Calculated properties

With BLYP, we obtain for InGa2Sb3 (space group I-4m2) a cell volume per atom of 34.8 Å³/atom.
Calculations on Hf₂Zr₂TiCrN₆ (space group C2) with rev-vdW-DF2 (remark: not the ground state; doubtful: it includes the strain energy of another functional's geometry) yield an enthalpy of formation of -1.67 eV atom⁻¹.
Calculations on Hf₅TiS₆ (space group P-62m) with DFT-PBEsol yield a lowest optical-branch frequency at the BZ center (negative for an imaginary mode) of 131.5 1/cm.
With DFT-PBEsol, we obtain for Mg₂AgInS₄ (space group Cm) an average electron effective mass of 0.17 m_0.
With HISS, we obtain for titanium digermanide (TiGe₂) (space group P6₂22) a calculated bandgap energy of 0.00 eV. In the lab, TiGe2 (Fddd) shows a band gap of 0 eV (metallic, no gap).
Calculations on GaSeI (space group P2₁/m) with HSE06+D3 yield a lowest optical-branch frequency at the BZ center (negative for an imaginary mode) of 33.69 1/cm.
With DFT-PBEsol, we obtain for LaAlTe₂ (space group Pm) (uniaxial [001] strain of -3.6%, laterally clamped) a lowest optical-branch frequency at the BZ center (negative for an imaginary mode) of 76.29 1/cm.
Calculations on TbMnCoSi₂ (space group I-4m2) with PET-OMat-S (machine-learned potential) yield a cell volume per atom of 15.3 Å³/atom.
Calculations on SrPb₂Bi (space group P4/mmm) ((110) in-plane biaxial strain of +1.6%, no out-of-plane cell relaxation) with OFR2 yield an average band velocity magnitude at EF of 6.189 10⁵ m/s, a strain energy per atom of 4.113 meV per atom and a mean in-plane stress (negative in compression) of 1.485 GPa.
Calculations on CdZn4Te5 (space group R3m) with DFT-HSE06 yield an enthalpy of formation of -0.60 eV atom⁻¹.
Calculations on alpha-Ti (space group P63/mmc) (+1.2% biaxial strain in the (10-10) plane) with AM05 yield a lowest optical-branch frequency at the BZ center (negative for an imaginary mode) of 123.4 1/cm.
With DFT-r2SCAN, we obtain for Zr₄MgSn (space group I422) (with the lattice vectors of Zr₄AlSn) an intrinsic resistivity at 300 K of 75.0 uOhm cm.